Simulation summary

InGaZnO₄ in a low-density amorphous state at 4.75 g/cm³, O atom (neighbours Ga at 1.83 Å (which has 4 O), Zn at 2.03 Å (4 O), In at 2.08 Å (4 O); 2.61 Å from the defect) at interstitial H (charge -1; as H on metal; nearest metals Zn at 1.7 Å, In at 2.1 Å, Zn at 2.9 Å, In at 2.9 Å and Ga at 3.3 Å); r2SCAN (remark: such values missed their lab check; a learned potential made the glass; usually not the lowest form at this charge); quadrupole coupling C_Q of ¹⁷O: 5.32 MHz; field-gradient asymmetry η: 0.36